Simulation summary

[vdW-DF] Nb₃WIr₄Si₄ in Pm, no. 6 (remark: doubtful: the average over energy may be far from the value at the Fermi level itself, and can even change the other way): density of states within about 0.4 eV of the Fermi level = 0.457 states/eV per atom
[GGA-PBE] W₃Mo₅N₈ in Cm, no. 8, ε_biax = +1% in the (001) plane: density of states within about 0.4 eV of the Fermi level = 0.382 states/eV per atom
[GGA-PBEsol] orthorhombic CuSe, ε_biax = -1.6% in the (001) plane: density of states within about 0.4 eV of the Fermi level = 0.322 states/eV per atom, energy relative to the unstrained cell = 7.483 meV/atom
[BLYP] Lu₂CuGa₈ in P4/mmm, no. 123: density of states within about 0.4 eV of the Fermi level = 0.403 states/eV per atom
[GGA-PBE] HfTiSbP in P6₃mc, no. 186: density of states within about 0.4 eV of the Fermi level = 0.374 states/eV per atom
[GGA-PBE] NbW3S6Se2 in P3m1: density of states within about 0.4 eV of the Fermi level = 0.198 states/eV per atom
[GGA-PBEsol] Fe₅B₂Si in I4/mcm, no. 140, +0.75% uniaxial strain parallel to [001]: density of states within about 0.4 eV of the Fermi level = 0.865 states/eV per atom, spin polarisation near the Fermi level = -40.44 %, largest spin moment on one atom = 2.103 μB
[GGA-PBEsol] Mo₃Si₅C₈ in P3m1, no. 156, ε_biax = +1.5% in the (0001) plane: density of states within about 0.4 eV of the Fermi level = 0.423 states/eV per atom
[DFT-LDA] RuAgO₃ in Fd3̄m, no. 227: density of states within about 0.4 eV of the Fermi level = 0.768 states/eV per atom
[PW91] W₂Re₂S₃Se₅ in P3m1, no. 156: density of states within about 0.4 eV of the Fermi level = 0.433 states/eV per atom
[SCAN] ZrTi₃S₈ in C222, no. 21: density of states within about 0.4 eV of the Fermi level = 0.131 states/eV per atom
[GFN1-xTB (tight binding)] Zr₂Pt₃Se₁₀ in P3̄m1, no. 164 (remark: doubtful: it relaxed to a cell whose proportions differ from the given one's by over 8%): density of states within about 0.4 eV of the Fermi level = 0.534 states/eV per atom
[GGA-PBE] Nb4Pt3P8 in P-4m2, on the lattice of Nb4Ni3P8: density of states within about 0.4 eV of the Fermi level = 0.418 states/eV per atom
[PBE+D3(BJ)] Nb₂SSe₃ in P6̄m2, no. 187 (remark: doubtful): density of states within about 0.4 eV of the Fermi level = 0.713 states/eV per atom
[GGA-PBE] IrAl₅ in R3̄c, no. 167, ε_biax = -1.6% in the (0001) plane: density of states within about 0.4 eV of the Fermi level = 0.382 states/eV per atom
[AM05] KMoO₄ in I4₁/a, no. 88 (remark: doubtful): density of states within about 0.4 eV of the Fermi level = 0.814 states/eV per atom